Simulation summary

Q: What does HSE06 ΔSCF on r2SCAN+rVV10 geometries give for a Mo atom (in F4Mo; bonded to 4 F, and to 2 O of the surface) of reacted MoF6 (split into F4Mo (on Hf and O) and 2 × F (on Hf)) on bare m-HfO₂(001) surface (surface coverage 0.95 nm⁻²) (remark: not checked against measurements; the surface is metastable, as it has a lower form; other products may be lower; less sure, as electrons probably drifted into a level that the hole pulls down; less sure for a transition metal in a compound)?
A: The Mo 3d5/2 CLS relative to Mo coordinated to 6 F in an isolated MoF₆ molecule is -3.70 eV.

Task: estimate the r2SCAN ΔSCF on r2SCAN+rVV10 geometries result for a Mo atom (bonded to 6 F, and to O of the surface) of intact adsorbed MoF6 on hydroxylated β-Ga₂O₃(010) surface with 5.8 terminal and 5.8 bridging OH groups per nm² (surface coverage 0.73 nm⁻²) (remark: not checked against measurements; at best metastable, as a reacted form is lower; a bond of the surface opens; less sure, as electrons probably drifted into a level that the hole pulls down; less sure for a transition metal in a compound).
Answer: Mo 3d5/2 CLS relative to Mo coordinated to 6 F in an isolated MoF₆ molecule -3.71 eV and final-state component ΔE_final of the Mo 3d5/2 shift from Mo bonded to 6 F in MoF₆ gas -2.72 eV

Task: estimate the RPBE ΔSCF on r2SCAN+rVV10 geometries result for a Mo atom (in ClMo; bonded to Cl, and to 3 Ta of the surface) of reacted MoO2Cl2 (split into ClMo (on Ta), 2 × O (on Ta) and Cl (on Ta)) on bare θ-TaN(0001), ending in Ta (surface coverage 1.12 nm⁻²) (remark: not checked against measurements; the surface is metastable, as it has a lower form; other products may be lower; less sure for a transition metal in a compound).
Answer: work-function-corrected Mo 3d5/2 BE shift (adsorbate-free surface Φ added) relative to Mo coordinated by 2 O and 2 Cl in gas-phase MoO₂Cl₂ -7.21 eV